ZrS3 (Cmcm, orthorhombic) | HSE06 | calculated minimum direct band gap 1.82 eV | calculated band-gap energy (incl. SOC) 1.82 eV; vs experiment: ZrS3 (ZrSe3 type, P21/m): smallest direct gap 2.57 eV (single crystal, E perpendicular to b, optical absorption); ZrS3 (monoclinic, P21/m): optical gap 2.17 eV (single crystal, optical transmission)
MnTi4S8 (C2/m, monoclinic) | r2SCAN | volume per atom 19 Å³ per atom